DFT results

## FeCs4S2I2 in Immm, No. 71
r2SCAN+rVV10 results
V/N: 40.7 Å³ per atom